At the PET-OMat-S (machine-learned potential) level, NbO4Ti (space group Cmmm) shows a volume of 11.5 Å^3/atom.
According to PBE, Mo2NbS8W (space group Pmm2) (uniaxial [100] strain of -2%) (remark: doubtful) has a N(E) within ~0.4 eV of EF of 0.231 states/eV per atom.